Simulation summary

According to MEAM (force field), V5Pd (space group C2/m) (-2.25% biaxial strain in the (001) plane) (remark: doubtful: it relaxed to a cell whose proportions differ from the given one's by over 8%) has a cell volume per atom of 13.8 Å3/atom. According to MS-B86bl, YNiGe2 (space group Cmcm, no. 63) has a density of states within about 0.2 eV of the Fermi energy of 0.412 states/eV per atom.